Simulation summary

PBEsol ΔSCF on r²SCAN+rVV10 geometries predicts that a C atom (in C10H31N5Ta; bonded to 3 H and N; one of 10 alike) of reacted Ta(NMe2)5 (turned into C10H31N5Ta (with H from the slab, on O)) on amorphous SiO2 with 4.1 OH per nm² (coverage 0.69 per nm²) (remark: its lab check passed, but had no case like this; one small patch, and a learned potential made the glass; the surface is metastable, as it has a lower form; other products may be lower) has an E$_B$(C 1s) (adsorbate-free surface E$_{vac}$ = 0, calibrated to one experimental line) of 290.60 eV.
RPBE ΔSCF on r²SCAN+rVV10 geometries predicts that a C atom (in C6H7; bonded to H and 2 C, and to Ru of the surface; one of 4 alike) of reacted Pt(MeCp)Me3 (split into C2H6Pt (on Ru), C6H7 (on Ru) and CH3 (on Ru)) on clean Ru(0001) (at a coverage of 0.99/nm²) (remark: its lab check passed, but had no case like this; other products may be lower) has a binding energy of the C 1s photoemission line (zero at the Fermi level, calibrated using one measured line) of 284.03 eV.